DFT results

Task: estimate the r²SCAN result for ScNiPdGa (#216) (remark: metallic, and in good metals electrons carry most of the heat).
Answer: bulk-to-shear modulus ratio 3.65, longitudinal speed of sound 4.97 km/s, transverse sound velocity 2.23 km/s, Debye sound velocity v_D 2.51 km/s, θ_D 305 K and minimum lattice thermal conductivity 0.87 W/m·K